First-principles data

At the rev-vdW-DF2//r2SCAN+rVV10 level, the reaction Ru(PhEt)(Et-chd) → Ru(PhEt)* + Et-chd* (Ru(PhEt)(Et-chd) = (1-ethyl-1,4-cyclohexadiene)(ethylbenzene)ruthenium) at a full inhibitor layer of bis(dimethylamino)dimethylsilane (bound by SiMe2(NMe2)2 → SiC6H17N2* + ½ H2; 1.9 per nm²) on bare Ru(0001) slab (surface cell area 1.57 nm²) (remark: not checked against measurements; a spectator ligand has slipped on or left its metal; the inhibitors move aside, over an unknown barrier) shows an energy change of reaction from isolated reactants to adsorbed products of -0.14 eV.

According to optB88-vdW//rev-vdW-DF2, the reaction N2H4* → 2 NH2* on Mo(110) precovered with 8.9 Cl per nm² (1.12 nm² cell) (remark: not checked against measurements; the layer rearranges into a higher form than its reference, and a lower one may exist) has a ΔE_rxn (species adsorbed separately) of -1.75 eV.